Q: What does PET-MAD-S 1.6 (machine-learned potential) give for Pb3Sn2S2Se3 [R-3m] (under biaxial strain of +3% in the (10-10) plane)?
A: The energy relative to the unstrained cell is 11.20 meV/atom and the mean in-plane stress, positive in tension is 2.156 GPa.

Task: estimate the SevenNet-0+D3(BJ) (machine-learned potential) result for NaLaS2 [I41/amd] (started as Fdd2).
Answer: formation energy -1.98 eV per atom

Q: What does PBE+D3 give for Zn3S2Se [P3m1] (at 6 GPa)?
A: The calculated band gap is 1.76 eV.

Task: estimate the PBE result for Pt2CuAl [P4/mmm] (ε_[110] = -1.5%, uniaxial).
Answer: volume 14.0 Å³ per atom

Q: What does r2SCANh give for BiMnS3 [C2/m]?
A: The calculated smallest direct gap is 1.199 eV and the largest spin moment on one atom is 3.294 μB.

Task: estimate the PBE result for MoW2O9 [Cmmm] (ε_[001] = -1.5%, uniaxial).
Answer: energy relative to the unstrained cell 6.302 meV/atom and uniaxial stress, positive in tension -8.621 GPa

Q: What does LDA give for Ba2RuTaO6 [P4/mmm] (under biaxial strain of +2.4% in the (001) plane)?
A: The magnetic moment is 0.11 μB per atom.

Q: What does PBE give for TaZrTi2Si4 [Pmmm]?
A: The density of states within about 0.2 eV of the Fermi level is 0.562 states/eV per atom.